TPSS run on Zr₃Cu₄Si₂ in P-62m, lattice parameters set to Zr₃Cu₄Ge₂ values finished: average DOS within approximately ±0.2 eV of the Fermi level = 0.392 states/eV per atom
r2SCAN+D3(BJ) run on MgGeAs2 in Pna21 finished: lowest ω_opt(Γ) (< 0 if imaginary) = 56.15 cm-1
DFT-PBE run on B2 CoFe in Pm-3m finished: average DOS within approximately ±0.2 eV of the Fermi level = 0.682 states/eV per atom, ⟨vF⟩ = 4.022 10⁵ m/s, electron spin polarization in an energy window around EF = -54.80 %, maximum spin magnetic moment on a single atom = 2.801 Bohr magnetons, structural energy difference relative to the Cmmm form = -92.40 meV/atom [lab value: ordered moment 2.9 μB (for Fe, ordered alloy, neutron diffraction and magnetometer)]
DFT (LDA) run on InAlN₂ in P3m1, ε_[0001] = +3%, uniaxial finished: electron band mass = 0.12 m_e
DFT (LDA) run on FeO in I-4m2 finished: a = 3.107 Å, length of lattice vector c = 4.225 Å, crystal density = 5.850 g/cm3, mean nearest-neighbour distance = 1.879 Å [lab value: FeO (wüstite, NaCl type, Fm-3m): density 5.7 g/cm³ (iron-deficient Fe1-xO)]
SevenNet-l3i5+D3(BJ) (machine-learned potential) run on SrCaHf₂O₆ in Imm2 finished: VRH shear modulus G = 84.69 GPa, Young's modulus (Voigt–Reuss–Hill average) = 216.8 GPa, Poisson's ratio νH in the Hill approximation = 0.280, aggregate compressional wave velocity VP = 6.175 km/s, S-wave velocity of the polycrystalline material = 3.414 km/s, Debye temperature from elastic wave velocities = 478.3 K
PBE+D3(BJ) run on wurtzite MgO, ε_[1-100] = -2.4%, uniaxial finished: energy relative to the unstrained structure = 2.407 meV/atom, σ_uniaxial (tensile > 0) = -2.569 GPa
DFT-PBE run on Ba₂HfPbO₆ in P4/mmm finished: lowest ω_opt(Γ) (< 0 if imaginary) = 67.57 cm-1
PBE0 run on rock-salt PbTe, ε_[001] = +2.4%, uniaxial finished: calculated band-gap energy = 1.72 eV [lab value: unstrained PbTe (cubic, Fm-3m): band gap 0.31 eV (298 K)]
MACE-MPA-0+D3(BJ) (machine-learned potential) run on CaPb₂Sn₃O₉ in P4mm finished: lowest ω_opt(Γ) (< 0 if imaginary) = -66.18 cm-1
DFT-PBEsol run on Mg6SeTe5 in P3m1 finished: crystal density = 3.726 g/cm3, mean nearest-neighbour distance = 2.728 Å, a = 4.489 Å, average Mg-site bond length (4 nearest neighbors) = 2.752 Å
PET-MAD-S 1.6 (machine-learned potential) run on TiSi in Cmmm, ε_[001] = -2.4%, uniaxial finished: energy relative to the unstrained structure = 5.461 meV/atom, σ_uniaxial (tensile > 0) = -5.078 GPa